Calculated properties

Crystal	Symmetry	Method	Remark	Result
Hf4C3N	Pm-3m	DFT-r2SCAN	metallic, and in good metals electrons carry most of the heat	electronic part of the thermal conductivity at room temperature derived from the electrical resistivity via the W–F law 52 W/mK; B/G 1.24; longitudinal speed of sound 6.42 km/s; transverse wave speed c_T 4.00 km/s; mean sound speed 4.41 km/s; θ_D 569 K; minimum lattice contribution to the thermal conductivity 1.5 W/mK
AlI₂Cl	Cm	DFT-HSE06	-	calculated smallest direct gap 3.45 eV; calculated SOC-corrected band gap 3.31 eV; calculated smallest direct gap including spin–orbit coupling (SOC) 3.35 eV
NaBi₃O₄At₂	Amm2	DFT-r2SCAN	-	electron effective mass m* 0.39 m0
Ta6MoPd	I4/mmm	DFT-r2SCAN	-	stiffness coefficient c11 348 GPa; stiffness coefficient c12 156 GPa; stiffness coefficient c13 172 GPa; stiffness coefficient c33 283 GPa; stiffness coefficient c44 105 GPa; stiffness coefficient c66 65.9 GPa
MgHgZnF₆	P-31c	DFT-r2SCAN	-	formation enthalpy -2.65 eV/atom
CaLa₂Ir₂	P4/mbm	DFT-r2SCAN	-	DOS at E_F with SOC 0.41 per eV per atom; cohesive energy including spin-orbit coupling 5.08 eV/atom
CrSiSe₂F	P4/mmm	DFT-r2SCAN	-	Bader volume averaged over Cr sites 15.8 Å3; Bader volume averaged over Si sites 8.1 Å3; Bader volume averaged over Se sites 26.2 Å3; Bader volume averaged over F sites 11.5 Å3
Y5Bi4As	I4/mmm	r²SCAN+rVV10	-	interband part of Im ε(ω) at a photon energy of 3 eV 12; interband part of Im ε(ω) at a photon energy of 5 eV 9.4